compound & system & method & total magnesium spin population [electrons] & total oxygen spin population [electrons] & total osmium spin population [electrons] \\
\hline
rock-salt MgO & Os replacing Mg ($\mathrm{Os_{Mg}}$), charge +2, spin 1, about D4h symmetry & PBEsol on HSE06 geometries & 0.04 & 0.62 & 1.34 \\